Simulation summary

bare (110)-oriented molybdenum surface, N atom (in C4H12N2Ti; bonded to 2 C and Ti) of the adsorbed product of the step Ti(NMe2)3* → Ti(NMe2)2* + NMe2* (earlier: Ti(NMe2)4 dissociates at its bond to NMe2), coverage = 0.89/nm2 by r2SCAN ΔSCF on r2SCAN+rVV10 geometries (remark: its lab check passed, but had no case like this; the product may have lower forms; the hole is probably overscreened in this small cell) -> N 1s core-level binding energy (CLBE, Fermi-level reference, aligned to one measured peak) 397.90 eV
monoclinic hafnium oxide, point defect Ni$_{i}$, total magnetic moment 1 μB for q = -1 and 0 μB for q = -2 by HISS (remark: one charge is never the lowest (negative U); a lower electronic state was found; such values missed their lab check) -> vertical optical transition energy for electron ionization at q = -2 2.56 eV
non-crystalline Ga-Zn oxide of metal composition Ga:Zn = 1:1, O atom (bonded to 2 Ga and 1 Zn; 3.61 Å from the defect) at an O vacancy with one H 2.4 Å away (charge -1; as H on metal; the missing O was bonded to 1 Ga and 2 Zn; the metals nearest to the vacant site are Ga at 1.4 Å, Zn at 1.6 Å, Zn at 1.7 Å, Ga at 3.3 Å and Ga at 3.4 Å) by HSE06 on r2SCAN geometries (remark: such values missed their lab check; a learned potential made the glass; metals trap two of the electrons) -> oxygen-17 quadrupolar coupling C_Q 5.53 MHz
Ta$_{2}$AlC (P6$_{3}$/mmc), B at a vacancy trap on the Ta sublattice by r²SCAN (remark: not checked against measurements; the lowest interstitial has a host atom off its site, which may take a high barrier to reach; in the undisturbed crystal it would dissolve less, bind to vacancies more strongly and perhaps move faster; a site further from the vacancy may bind it more) -> base-10 logarithm of the number of vacancies per host atom needed to bind half of the boron atoms at 100 °C -2.1, base-10 logarithm of the number of vacancies per host atom needed to bind half of the boron atoms at 400 °C -1.8, base-10 logarithm of the number of vacancies per host atom needed to bind half of the boron atoms at 800 °C -1.6
the gas-phase reaction AlH2(SiH3) → AlH + SiH4 by transition-state theory on PBE0-D3(BJ) (remark: not checked against measurements) -> log10 k$_{uni}$ (s⁻¹) in the high-pressure limit at 400 °C -0.7
iodine transfer to the surface (AlI$_{3}$* → AlI$_{2}$* + I*) on θ-CuAl$_{2}$(001) with Al termination and an initial Cl adatom density of 8.2 nm⁻², slab area 1.46 × 10⁻¹⁴ cm² per cell by RPBE//rev-vdW-DF2 (remark: the surface itself rearranges; the layer rearranges into a higher form than its reference, and a lower one may exist; the reactant is unbound in this method, so this means little) -> intrinsic activation energy of the surface step, from the adsorbed reactant 1.01 eV
a-InGaZnO (In:Ga:Zn = 1:1:2), O atom (bonded to 1 Ga and 2 Zn; 2.35 Å from the defect) at an O vacancy holding two H (charge +2; as one H on metal and a hydroxyl; the missing O was bonded to 1 Ga and 2 Zn; nearest metals Ga at 1.9 Å, Zn at 2.0 Å, Zn at 2.5 Å, Ga at 3.3 Å and Zn at 3.4 Å) by r²SCAN (remark: such values missed their lab check; a learned potential made the glass) -> oxygen-17 quadrupolar coupling C_Q 4.44 MHz, η (EFG) 0.33
hydroxylated α-Al$_{2}$O$_{3}$(0001) (15.3 bridging OH nm⁻²), reaction O-H* + SiH3Cl → O-SiH3* + HCl (first ligand exchange), simulation box cross-sectional area: 1.37 nm2 by rev-vdW-DF2//r2SCAN+rVV10 (remark: not checked against measurements) -> E$_{ads}$ before reaction (negative = bound) -0.42 eV, net energy change from isolated reactants to isolated products 0.02 eV, energy of the separated products relative to the separated reactants for the best site identified -0.20 eV
zinc sulfide (ZnS) (F-43m), S-site N at the (111) ISF, defect charge of -1 by PBEsol on r2SCAN geometries (remark: not checked against measurements) -> dopant segregation energy at the site closest to the fault plane, taken from the side of the polar fault with the lower dopant energy, negative values meaning segregation is favored 0.037 eV, dopant segregation energy at the most favorable site near the fault, taken from the side of the polar fault with the lower dopant energy, negative values meaning segregation is favored 0.011 eV
amorphous In-Ga-Zn oxide (In:Ga:Zn = 1:4:1), Ga atom (bonded to 4 O; to 5 O without the defect; 2.50 Å from the defect) at interstitial H (charge -1; as a hydroxyl; nearest metals Ga at 2.5 Å, Ga at 2.5 Å, Ga at 2.7 Å, Ga at 2.9 Å and Zn at 2.9 Å) by HSE06 on r2SCAN geometries (remark: such values missed their lab check; a learned potential made the glass; metals trap two of the electrons, and in HSE06 such forms are almost never as stable as charge +1; includes a lasting rearrangement of the glass) -> ⁷¹Ga QCC (C_Q) -22.4 MHz
a-InGaZnO (In:Ga:Zn = 2:1:2), metal atom (of those within 4 Å) whose 1s level changes most at interstitial H (charge +1) by LAK ΔSCF on r2SCAN geometries (remark: not checked against measurements; a learned potential made the glass; some sites include a lasting rearrangement of the glass) -> 1-sigma scatter of the In 3d core-electron binding energy shift (ΔCEBE) across 12 sites where the atom concerned is indium 0.24 eV
bare (100)-oriented germanium surface with asymmetric dimers in a primitive (2×2) pattern, N atom (in C6H14N; bonded to 2 C, and to Ge of the surface) of the adsorbed product of the step SiH3(NiPr2) → SiH3* + NiPr2*, coverage = 0.78/nm2 by HSE06 ΔSCF on r2SCAN+rVV10 geometries (remark: its lab check passed, but had no case like this; the product may have lower forms) -> N 1s core ionization energy (relative to the vacuum level of the surface with no adsorbate, calibrated using one experimental peak) 402.30 eV